First-principles data

With ωB97M-V//ωB97X-D3(BJ), we obtain for the gas-phase oxidative addition Ru(C2H5)Cp(CO) + H2 → RuH2(C2H5)Cp(CO) (remark: this method missed its lab check on activation energies; part of the path wasn't followed, so the barrier may be higher; a lower saddle may exist; one step's saddle wasn't found in DFT) a TS enthalpy at 298 K relative to separated reactants (singlet pathway, step 1 of 2) of 58.7 kJ mol⁻¹.
Calculations on the removal of one surface atom as TiH(g) on TiN(100) surface carrying 2.8 adsorbed hydrogen atoms per nm², with no adsorbates beforehand (in-plane supercell area: 0.71 nm2) with r2SCAN+rVV10 (remark: not checked against measurements; an upper bound) yield a removal energy of the most easily removed site found, with surface species providing any ligands of 7.97 eV.
Calculations on single Cu atom on a suspended 1T-PtSe2 monolayer containing a single Pt vacancy with rev-vdW-DF2 on r2SCAN+rVV10 geometries (remark: not checked against measurements; may not be converged; a trap on the path costs more to leave; from below, a trap on the path costs more to leave; leaving the opening costs more) yield an activation energy for passing through the sheet from below, starting from the landing site of 1.04 eV.
Calculations on the reaction C2H5O* + H2O → EtOH + OH* at a full inhibitor layer of ethanol (bound by EtOH + OH* → C2H5O* + H2O; 4.1 per nm²) on amorphous TiO2 with 4.1 OH per nm² (1.46 nm² cell, gas at 10 Pa) with transition-state theory on r2SCAN+rVV10 (remark: this method missed its lab check on layers' densities and losses; one patch of a glass that a learned potential made; the loss may only thin the layer) yield a log10 of the net rate per site in s⁻¹ at 150 °C, for this reaction in the absence of competing ones of 1.3, a log10 of the net rate per site in s⁻¹ at 250 °C, for this reaction in the absence of competing ones of 1.4, a log10 of the net rate per site in s⁻¹ at 350 °C, for this reaction in the absence of competing ones of 1.3 and a log10 of the net rate per site in s⁻¹ at 450 °C, for this reaction in the absence of competing ones of 1.2.
With HSE06, we obtain for interstitial rhodium in wurtzite GaN (net spin moment: 0 μB for charge +3, 1 μB for charge +2) (remark: from an extrapolated curve; such barriers missed their lab check, and real ones can be far lower) an E_b,n (classical, CC diagram, q = +3 before capture) of 0.89 eV.
Calculations on nitrogen-site germanium in 2H-AlN (charge +1, spin 1, about Cs symmetry, nucleus: Al with 4 N at 1.86 to 2.28 Å and 1 Ge at 2.42 Å, 2.42 Å from the atom with the most spin) with PBEsol on HSE06 geometries yield a ²⁷Al C_Q of 14.4 MHz and a net unpaired spin inside the atomic Voronoi polyhedron of 0.100 electrons.
Calculations on silicon-site erbium in 3C-SiC with r2SCAN (remark: the spin is unsure) yield a N_unpaired (excluding 4f, q = +1) of 2, a N_unpaired (excluding 4f, q = 0) of 1 and a N_unpaired (excluding 4f, q = -1) of 0.0.
With r2SCAN+rVV10, we obtain for the reaction Hf-O + H2O → Hf-OH + H-O of one molecule with one Hf-O bond in a-HfO2 (one representative scissile bond (2.2 Å), attacked Hf centre bound to 6 O, leaving-group O bound to 4 Hf at 99°, 102° and 105° to the scissile bond) (remark: a learned potential made the glass; other bonds change too; rough, as the saddle's unstable mode wasn't resolved; the attacked bond doesn't fully break; a higher saddle may lie on the way) a transition-state ΔZPE with respect to the free molecule and the bare glass of 0.06 eV.
With LDA, we obtain for polar Pca2₁ ZrO2 with cation-site fractions of 6.25% La and 6.25% Ta (fully relaxed (zero stress), one Zr28La2Ta2O64 SQS realization, single ferroelectric domain, Voigt axes 1 ∥ long lattice vector and 3 ∥ P counted from fluorite) (remark: not checked against measurements) an e33 piezoelectric coefficient of -2.00 C m⁻², an e31 piezoelectric coefficient of -1.35 C m⁻², an e32 piezoelectric coefficient of -1.63 C m⁻², an e15 piezoelectric coefficient of -0.17 C m⁻² and an e24 piezoelectric coefficient of 0.83 C m⁻².
With ωB97X-D3(BJ), we obtain for the gas-phase reaction between WF6 and SiCl3 yielding WF5 and SiCl3F by abstraction a distance between the W and F atoms of the reacting bond in the first reactant of 1.84 Å, a MBO of the reacting W–F bond in reactant 1 of 1.09 and a Hirshfeld charge of W in the first reactant of 0.99 e.
With rev-vdW-DF2, we obtain for C2H4* → 2 CH2* on Si-terminated TaSi2(10-12) (remark: the surface itself rearranges) a breaking C–C bond length in the transition state of 2.07 Å, a ν‡ (magnitude of the imaginary frequency, fixed slab) of 460 cm^-1, a net charge on the adsorbate at the saddle point (Bader partitioning) of -1.34 e and a ZPE correction to the forward barrier of -0.11 eV.
With r2SCAN with semicore states, we obtain for an O atom (bonded to 1 In, 2 Ga and 1 Zn at 1.92 to 2.10 Å) in amorphous In-Ga-Zn oxide (In:Ga:Zn = 1:3:2) (defect-free, quenched sample 1) (remark: such values missed their lab check; a learned potential made the glass) a ¹⁷O C_Q of 2.50 MHz.
Calculations on the Σ39 (752)[-111] symmetric tilt grain boundary in bcc Ta with PBEsol + SOC + Landauer transport (remark: the same calculation in r2SCAN missed its lab check) yield a specific resistance of 0.710 fΩ m², a mean electron reflectance of 55.5 % and a Landauer conductance divided by cross-sectional area of 0.7824 ×10¹⁵ S/m².
With ωB97X-D3(BJ), we obtain for the gas-phase reaction HfCpCl3 + SiF(OSiH3)3 → HfCpCl2F + SiCl(OSiH3)3 (second reactant: a molecular model of a fluoride; surface modeled: silica) a reaction entropy change ΔS at 298 K and a pressure of 1 bar of 15.8 J/(mol K) and a zero-point energy correction to the reaction enthalpy of -2.4 kJ mol⁻¹.
Calculations on the exchange reaction TiBr4(g) + BH3(g) → TiHBr3(g) + BH2Br(g) with CCSD(T)//ωB97X-D3(BJ) (remark: not checked against measurements) yield a heat of reaction ΔH at 298 K of 89.8 kJ mol⁻¹.
Calculations on MoOI4 adsorbed on the Si-terminated (10-11) surface of hexagonal MoSi2 with rev-vdW-DF2 yield a d(Mo–O) in the adsorbate of 2.31 Å.